InCl(NH$_{2}$)$_{2}$ → InCl(NH$_{2}$) + NH$_{2}$ (gas phase) was studied in ωB97M-V//ωB97X-D3(BJ) (remark: not checked against measurements), where its energy required to break the bond at T = 0 K equals 3.02 eV.
cleavage of the SiFClI–I bond in gas-phase SiFClI$_{2}$ was studied in ωB97M-V//ωB97X-D3(BJ) (remark: not checked against measurements), where its energy required to break the bond at T = 0 K equals 3.07 eV.
Within B2GP-PLYP-D3(BJ)//ωB97X-D3(BJ), the gas-phase dissociation LaCl3(NCMe) → LaCl3 + MeCN (NCMe: acetonitrile) (remark: not checked against measurements) is found to have an energy required to break the bond at T = 0 K of 1.23 eV.
cleavage of the IrH$_{2}$–H bond in gas-phase IrH$_{3}$ was studied in r2SCAN-D4//ωB97X-D3(BJ) (remark: not checked against measurements), where its energy required to break the bond at T = 0 K equals 3.20 eV.
the gas-phase dissociation MoCp(NH2)2 → MoCp(NH2) + NH2 was studied in PBE0-D3(BJ)//ωB97X-D3(BJ) (remark: not checked against measurements; a ground state's spin is unsure), where its energy required to break the bond at T = 0 K equals 3.13 eV.
the gas-phase dissociation Pd(allyl)(OH) → Pd(allyl) + OH was studied in r2SCAN-D4//ωB97X-D3(BJ) (remark: not checked against measurements), where its energy required to break the bond at T = 0 K equals 3.59 eV.
Within CCSD(T)//ωB97X-D3(BJ), the gas-phase dissociation CH2NHMe → MeN=CH2 + H (parent molecule: methylaminomethyl radical) (remark: not checked against measurements) is found to have an energy required to break the bond at T = 0 K of 1.43 eV.
the gas-phase dissociation SnCl(NMe2) → SnCl + NMe2 was studied in ωB97M-V//ωB97X-D3(BJ) (remark: not checked against measurements), where its energy required to break the bond at T = 0 K equals 2.72 eV.
Within B2GP-PLYP-D3(BJ)//ωB97X-D3(BJ), the dissociation of gaseous Co(NO) into Co and NO (remark: not checked against measurements; the double hybrid and the other functionals disagree; a ground state's spin is unsure; lacks the spin-orbit correction) is found to have an energy required to break the bond at T = 0 K of 0.49 eV.
CF$_{3}$OCH$_{3}$ → CF$_{3}$O + CH$_{3}$ (gas phase) (parent molecule: methyl trifluoromethyl ether) was studied in CCSD(T)//ωB97X-D3(BJ) (remark: not checked against measurements), where its energy required to break the bond at T = 0 K equals 4.12 eV.
the gas-phase dissociation AsFCl → AsF + Cl was studied in r2SCAN-D4//ωB97X-D3(BJ) (remark: not checked against measurements), where its energy required to break the bond at T = 0 K equals 3.40 eV.
Ru(CO)$_{4}$(PH$_{3}$) → Ru(CO)$_{3}$(PH$_{3}$) + CO (gas phase) was studied in PBE0-D3(BJ)//ωB97X-D3(BJ) (remark: not checked against measurements), where its energy required to break the bond at T = 0 K equals 1.49 eV.